Computed values

Crystal & Space group & Functional & Bulk modulus B$_0$ [GPa] \\
\hline
In$_2$MgCl$_4$ & C2/m & PBEsol & 12 \\
Al$_2$RuHf & F$\bar{4}$3m & LDA & 174 \\
SrCuSbF & P4/nmm & PET-MAD-S 1.6 (machine-learned potential) & 56 \\
HgGaAlTeSe3 & P1 & PBEsol & 35 \\